DFT results

formula; symmetry; case; measured; theory; remark; result
Ti2AlC; R3m; -; -; PBEsol; -; formation energy per atom -0.75 eV per atom
ScZn2; Fd-3m; -; -; PBEsol; -; compression modulus 93 GPa
HfPt2Te6; R-3; -; -; vdW-DF3-opt2; doubtful: it relaxed to a cell whose proportions differ from the given one's by over 8%; V/N 27.7 Å3/atom
Al4SbBi3; P-43m; -; -; HSE12s; -; "theoretical direct gap Eg,dir 0.810 eV; orientationally averaged effective hole mass (harmonic average) 0.094 m₀; Hill shear modulus 29.14 GPa; isotropic Young's modulus in the Voigt–Reuss–Hill (VRH) scheme 72.94 GPa; C11 76.13 GPa; C12 35.37 GPa"
LiSmS2; R-3m; applied [0001]–[11-20] shear of +3.38%; -; PBEsol; -; "avg. NN distance rNN 2.677 Å; shortest Li–X distance (X in the first shell) 2.655 Å; longest center-to-vertex distance in the Li coordination polyhedron 2.782 Å"
Al5P2As2Sb; R3m; -; -; optB88-vdW; without LO-TO splitting; ω_max(Γ) 440 cm-1
KTlTeSe4; Cm; +0.8% biaxial strain in the (001) plane; -; HSE06; -; theoretical band-gap energy 1.36 eV
HfTi3Al2; P-3m1; -; -; MACE-MPA-0 (machine-learned potential); -; lowest Γ-point phonon frequency excluding acoustic modes (imaginary reported as negative) 117.9 cm-1
Sr2Ga2Al2TeS7; Cm; uniaxial strain ∥ [100]: +2.4%, transverse dimensions constant; -; r2SCAN0; -; theoretical band-gap energy 4.71 eV
CaFe2Al3; P4/mmm; -; -; SevenNet-0 (machine-learned potential); -; compression modulus 92 GPa
CdZn7Se2Te6; Pmm2; (010) in-plane biaxial strain of +0.8%; -; HSE06; -; theoretical direct gap Eg,dir 1.858 eV
hcp rhenium; P63/mmc; -; shear modulus = 179 GPa (hcp, 298 K), Young's modulus = 460.91 GPa (hcp, annealed), C11 = 618.2 GPa (hexagonal, single crystal, 298 K), C12 = 277 GPa (hexagonal, single crystal, 293 K, ultrasonic), C13 = 206 GPa (single crystal, 298 K, adiabatic), C33 = 683 GPa (hexagonal, single crystal, 298 K); PET-OMAD-S (machine-learned potential); -; "Hill shear modulus 131.2 GPa; isotropic Young's modulus in the Voigt–Reuss–Hill (VRH) scheme 347.6 GPa; C11 509.2 GPa; C12 254.3 GPa; C13 237.6 GPa; C33 502.3 GPa"
thortveitite (scandium pyrosilicate); -; 6 GPa; Sc2Si2O7 (thortveitite, C2/m) at ambient pressure: refractive index = 1.809 (single crystal, at 589 nm, greatest principal value); HSE06+BSE; -; "binding energy of the lowest Q = 0 exciton 1.148 eV; first bright exciton energy EX 6.025 eV; RI at 589 nm (incl. excitons) 1.878"
Bi4SSeTe4; Pm; -; -; rVV10; -; formation energy per atom -0.27 eV per atom
carbon (C); Fd-3m; -; a = 3.56 Å (diamond), density = 3.5 g/cm³ (diamond, CVD); r2SCAN+rVV10; -; "unit-cell parameter a 3.561 Å; D_calc 3.534 g cm⁻³; avg. NN distance rNN 1.542 Å; min. NN distance for C 1.542 Å"
InGeAsS; P3m1; -; -; PET-OMAD-S+D3(BJ) (machine-learned potential); -; "Hill shear modulus 23.47 GPa; isotropic Young's modulus in the Voigt–Reuss–Hill (VRH) scheme 58.41 GPa; C11 95.13 GPa; C12 23.69 GPa; C13 20.83 GPa; C33 44.43 GPa"
tetragonal yttrium dicarbide; I4/mmm; uniaxial [110] strain of -2%; -; r2SCAN; without LO-TO splitting; ω_max(Γ) 1677 cm-1
AlVGe; P4/nmm; -; -; r2SCAN; -; formation energy per atom -0.28 eV per atom
Lu2CrO6; I-42m; keeping the Lu2MoO6 lattice; -; PET-MAD-S 1.6 (machine-learned potential); without LO-TO splitting; ω_max(Γ) 917 cm-1
CdGa4Sb4Te; R3m; -; -; r2SCAN; -; lowest Γ-point phonon frequency excluding acoustic modes (imaginary reported as negative) 28.32 cm-1
In2Al4P3As3; P3m1; (0001) in-plane biaxial strain of +2%; -; HSE06; -; "unit-cell parameter a 4.122 Å; lattice constant c 19.65 Å; D_calc 3.763 g cm⁻³; avg. NN distance rNN 2.445 Å; shortest Al–X distance (X in the first shell) 2.360 Å; longest center-to-vertex distance in the Al coordination polyhedron 2.503 Å"
V2MoMn; P4/mmm; -; -; PBEsol; -; V/N 12.8 Å3/atom
BAlAs2; Pmm2; -1.5% biaxial strain in the (001) plane; -; PBEsol; without LO-TO splitting; ω_max(Γ) 633 cm-1
MgLu2HfO6; R3; -; -; mBEEF; doubtful; orientationally averaged effective hole mass (harmonic average) 2.420 m₀